Calculated properties

[r²SCAN shifted to the HSE06 gap with spin–orbit coupling] rhombohedral NaAcPo2 in R-3m, rhombohedral: index of refraction at 589 nm for light polarized perpendicular to the c-axis = 4.06, RI at 589 nm (along c) = 3.22
[r²SCAN+rVV10] trigonal KCaDyCl6 in P-31c, trigonal: volume = 30.4 A^3/atom